First-principles data

| crystal | space group | system | functional | remark | result |
|---|---|---|---|---|---|
| Sn6AuNi | R-3, no. 148 | - | TM | - | D(E) averaged from about 0.2 eV below to about 0.2 eV above EF 0.406 states/eV per atom |
| Ti5Zn2Al | I4/mmm | (100) surface, 9.9 Å film | r2SCAN meta-GGA | - | D(E) averaged from about 0.2 eV below to about 0.2 eV above EF 1.112 states/eV per atom |
| Mo3TaTi | Fmm2, no. 42 | (110) surface plane, 10.4 Å film | DFT (PBEsol) | doubtful: the average over energy may be far from the value at the Fermi level itself, and can even change the other way | D(E) averaged from about 0.2 eV below to about 0.2 eV above EF 0.994 states/eV per atom |
| IrScY | P-62m, no. 189 | (10-10) surface plane, 6.1 Å film | HLE17 | - | D(E) averaged from about 0.2 eV below to about 0.2 eV above EF 1.331 states/eV per atom |
| Cu4NiCo | P3m1, no. 156 | (11-20) surface plane, 7.5 Å film | DFT (PBEsol) | - | D(E) averaged from about 0.2 eV below to about 0.2 eV above EF 0.743 states/eV per atom; spin polarization near EF -53.99 %; max. atomic spin moment ms 1.863 μ_B |
| AgPtY | - | (010) slab, about 14 Å thick (on the ordered crystal's own axes), with Lu for the outermost Y | PBEsol+U | - | D(E) averaged from about 0.2 eV below to about 0.2 eV above EF 0.421 states/eV per atom |
| MgZrNi2 | Amm2 | (010) surface, 10.1 Å film | HSE06 hybrid DFT | - | D(E) averaged from about 0.2 eV below to about 0.2 eV above EF 0.517 states/eV per atom |
| Mn2AlSi | I4/mmm | - | DFT (PBEsol) | - | D(E) averaged from about 0.2 eV below to about 0.2 eV above EF 0.550 states/eV per atom; average Fermi velocity 4.997 10⁵ m/s; spin polarization near EF -40.61 %; Hill shear modulus 88.10 GPa; Young's modulus (Voigt–Reuss–Hill average) 226.5 GPa; elastic modulus C11 271.2 GPa |